Compound & Symmetry & System & Theory & Remark & Result \\
\hline
Cu3Au-type Pd$_3$Pu (111) surface & - & thickness t = 9.3 Å & GGA-PBEsol & - & average distance from each atom to its closest neighbor 2.811 Å; geometric slab thickness excluding atomic radii 7.111 Å; minimum interatomic distance 2.801 Å \\
tetragonal K$_3$OBr (100) surface & P4/mbm & thickness t = 10.9 Å & HSE & - & average distance from each atom to its closest neighbor 2.690 Å; geometric slab thickness excluding atomic radii 9.942 Å; minimum interatomic distance 2.382 Å \\
trigonal Bi$_2$BaO$_6$ (11$\bar{2}$0) surface & P$\bar{3}$1m & thickness t = 5.6 Å & HSE & - & average distance from each atom to its closest neighbor 2.076 Å; geometric slab thickness excluding atomic radii 4.825 Å; minimum interatomic distance 1.933 Å \\
tetragonal AlCu$_2$LaMg (100) surface & I$\bar{4}$m2 & thickness t = 8.3 Å & r²SCAN & - & average distance from each atom to its closest neighbor 2.610 Å; geometric slab thickness excluding atomic radii 6.389 Å; minimum interatomic distance 2.430 Å \\
GaPtCoTi & - & (100) film, ca. 10 Å thick, outermost gallium exchanged for aluminum & GGA-PBEsol & - & average distance from each atom to its closest neighbor 2.528 Å; distance between the outermost atomic planes 8.192 Å; distance from a substituted site to the nearest host atom in the film 2.598 Å \\
monoclinic CdLiRbS$_2$ (010) surface & C2/m & thickness t = 8.4 Å & HSE & - & average distance from each atom to its closest neighbor 2.562 Å; geometric slab thickness excluding atomic radii 6.716 Å; minimum interatomic distance 2.336 Å \\
tetragonal GaGe$_2$Bi (110) surface & I$\bar{4}$2d & thickness t = 4.2 Å & r²SCAN & - & average distance from each atom to its closest neighbor 2.684 Å; geometric slab thickness excluding atomic radii 3.051 Å; minimum interatomic distance 2.640 Å \\
tetragonal Pt$_8$Te (001) surface & I4/mmm & thickness t = 7.9 Å & r²SCAN & - & average distance from each atom to its closest neighbor 2.702 Å; geometric slab thickness excluding atomic radii 6.075 Å; minimum interatomic distance 2.575 Å \\
L12 Co$_3$V (111) surface & - & thickness t = 6.0 Å & GGA-PBEsol & doubtful & average distance from each atom to its closest neighbor 2.425 Å; geometric slab thickness excluding atomic radii 3.969 Å; minimum interatomic distance 2.411 Å \\
hexagonal Al$_3$FeLa$_3$Si$_2$ (10$\bar{1}$0) surface & P$\bar{6}$2m & thickness t = 18.3 Å & r²SCAN & - & average distance from each atom to its closest neighbor 2.680 Å; geometric slab thickness excluding atomic radii 17.14 Å; minimum interatomic distance 2.382 Å \\
tetragonal SnZn$_2$Ag$_2$ (100) surface & P4/mbm & thickness t = 11.8 Å & GGA-PBEsol & - & average distance from each atom to its closest neighbor 2.687 Å; geometric slab thickness excluding atomic radii 9.372 Å; minimum interatomic distance 2.454 Å \\
tetragonal W$_4$VSi$_3$ (101) surface & I4/mcm & thickness t = 6.4 Å & r²SCAN & - & average distance from each atom to its closest neighbor 2.498 Å; geometric slab thickness excluding atomic radii 5.164 Å; minimum interatomic distance 2.437 Å \\
Ti2In2N & R-3m & (10-11) surface, 8.1 Å film & r²SCAN & - & average distance from each atom to its closest neighbor 2.410 Å; geometric slab thickness excluding atomic radii 7.460 Å; minimum interatomic distance 2.010 Å \\
monoclinic Ga$_2$Ag$_3$Sr (110) surface & C2/m & thickness t = 8.2 Å & r²SCAN & - & average distance from each atom to its closest neighbor 2.693 Å; geometric slab thickness excluding atomic radii 7.709 Å; minimum interatomic distance 2.488 Å \\
CdSnZn2Te4 & I-4 & (100) surface, 16.3 Å film & HSE & - & average distance from each atom to its closest neighbor 2.690 Å; geometric slab thickness excluding atomic radii 16.02 Å; minimum interatomic distance 2.519 Å \\
tetragonal Zn$_4$BeS$_5$ (100) surface & I$\bar{4}$m2 & thickness t = 7.4 Å & GGA-PBEsol & - & average distance from each atom to its closest neighbor 2.205 Å; geometric slab thickness excluding atomic radii 6.167 Å; minimum interatomic distance 2.042 Å \\